Simulation summary

(11-22) ruthenium grain boundary containing an interstitial sulfur impurity in cavity 1 by r²SCAN → GB segregation energy E_seg per defect -0.96 eV, grain boundary energy per unit area 0.135 J/m2, excess volume 0.551 angstrom, area-specific resistance 0.6492 fΩ m²
Ru (20-21) GB with O at both interstitial site 3 and the large-volume substitutional site by PET-MAD (a learned potential) → GB segregation energy E_seg per defect -0.937 eV, grain boundary energy per unit area -0.429 J/m2, excess volume 1.09 angstrom
second variant of the Σ17(530) grain boundary in copper with oxygen occupying interstice 1 by r²SCAN → GB segregation energy E_seg per defect -1.02 eV, grain boundary energy per unit area 0.869 J/m2, excess volume 0.628 angstrom, area-specific resistance 0.5017 fΩ m²
second variant of the Σ3 twist (110) copper grain boundary with a tight-site vacancy and an impurity S atom occupying interstice 3 by PET-MAD (a learned potential) → GB segregation energy E_seg per defect -0.838 eV, grain boundary energy per unit area 0.503 J/m2, excess volume 0.820 angstrom
a Σ3(112) grain boundary in Mo with O in hole 3 and O for its tight atom, in a 2-fold cell by PET-MAD (a learned potential) → GB segregation energy E_seg per defect -1.00 eV, grain boundary energy per unit area -0.729 J/m2, excess volume 0.795 angstrom
O-decorated Σ3(111) GB in Ir (interstitial position 2) by PET-MAD (a learned potential, grain ang: 18, relaxed ang: 12) → GB segregation energy E_seg per defect -1.57 eV, grain boundary energy per unit area -3.88 J/m2, excess volume 1.24 angstrom
Rh Σ5(210) GB + B_i (site 3) + B_Rh (tight site) by PET-MAD (a learned potential) → GB segregation energy E_seg per defect -0.665 eV, excess volume 1.01 angstrom
Σ9(221) Cu GB co-doped with C at interstitial positions 1 and 3 and with O and S replacing Cu at the loose and tight sites, respectively by r²SCAN (relaxing) → GB segregation energy E_seg per defect -0.679 eV, grain boundary energy per unit area -1.39 J/m2, excess volume 2.32 angstrom, area-specific resistance 1.802 fΩ m²
a Σ7 twist (111) grain boundary in Cu, second form, with C in hole 1 and C for its roomy atom by PET-MAD (a learned potential) → GB segregation energy E_seg per defect -0.645 eV, grain boundary energy per unit area 0.122 J/m2, excess volume 0.659 angstrom
Ir Σ5(100) twist GB with Cl substituting for Ir at the loose site by PET-MAD (a learned potential) → GB segregation energy E_seg per defect -1.31 eV, grain boundary energy per unit area 0.574 J/m2, excess volume 0.737 angstrom
Ru (10-15) grain boundary with S at interstitial site 3, substitutional C at the loose site and substitutional S at the tight site by PET-MAD (a learned potential) → GB segregation energy E_seg per defect -0.573 eV, grain boundary energy per unit area 0.839 J/m2, excess volume 1.06 angstrom
(11-21) grain boundary in Ru with a vacancy at the expanded site by PET-MAD (a learned potential) → GB segregation energy E_seg per defect -0.889 eV, grain boundary energy per unit area 1.72 J/m2, excess volume 0.407 angstrom